Calculations on Cr(Si) in Si (charge 0, spin 1, about Td symmetry, nucleus: Cr with 4 Si at 2.44 to 2.45 Å, part of the defect and with the most spin) with r²SCAN on HSE06 geometries (remark: transition-metal guests' couplings missed their lab check; may be spin-contaminated; the orbital term is left out, and may be large; in a test radical the isotropic part was over 25% off the all-electron value) yield an isotropic ⁵³Cr hyperfine coupling a of -11.7 MHz and an axial ⁵³Cr hyperfine coupling b (A∥ = a + 2b) of 0.00 MHz.

With DD-PBE0 on HSE06 geometries, we obtain for Cr(Si) in 4H-SiC (space group P6_3mc) (4H polytype, charge 0, spin 1, on the quasi-cubic site of Si, about C3v symmetry, nucleus: Cr with 4 C at 1.94 to 1.97 Å, part of the defect and with the most spin) (remark: transition-metal guests' couplings missed their lab check; the orbital term is left out, and may be large) an isotropic ⁵³Cr hyperfine coupling a of 16.3 MHz and an axial ⁵³Cr hyperfine coupling b (A∥ = a + 2b) of -1.25 MHz.